Simulation summary

| crystal | method | remark | rate per path of the adatom exchange mechanism with a surface-layer atom at 25 °C [s⁻¹] | rate per path of the adatom exchange mechanism with a surface-layer atom at 100 °C [s⁻¹] | rate per path of the adatom exchange mechanism with a surface-layer atom at 250 °C [s⁻¹] | rate per path of the adatom exchange mechanism with a surface-layer atom at 400 °C [s⁻¹] |
|---|---|---|---|---|---|---|
| V monomer on W(100) | transition-state theory on r2SCAN+rVV10 | this method missed its lab check on barriers; the program warned about an electronic state; the slab's magnetism may be an artefact; the prefactor is assumed, and may be tenfold off | 2.9e-24 | 6e-17 | 1.4e-08 | 0.00058 |
| one Au atom adsorbed on the Cu(110) slab with an applied equibiaxial tensile strain of 3% | transition-state theory on PBEsol with r2SCAN+rVV10's prefactor | not checked against measurements; the prefactor is assumed, and may be tenfold off | 120000 | 3.2e+06 | 1.3e+08 | 1e+09 |